Simulation summary

4H-SiC [P63mc], Pt on Si's site, 4H polytype, charge +1, spin 1/2, on the hexagonal site of Si, about Cs symmetry, nucleus: Si with 4 C at 1.86 to 1.88 Å, 3.15 Å from the atom with the most spin by DD-PBE0 on HSE06 geometries → net unpaired spin inside the atomic Voronoi polyhedron 0.014 electrons
fluorinated monoclinic HfO2(-111), with 18.3 F per nm², ligand transfer F* + SnCl2 → Cl* + SnFCl, which hands Cl to a top Hf atom (originally bonded to 5 F and 3 O), 1.31 nm² cell by r²SCAN+rVV10 (remark: the product has a lower form; the starting site has a lower form; the surface is metastable, as it has a lower form) → ZPVE correction to ΔE_rxn (separated products relative to separated reactants) 0.00 eV